Computed values

According to TPSS, ZrCrN2 in P-6, hexagonal has a DOS within ~0.4 eV of EF of 0.482 states/eV per atom.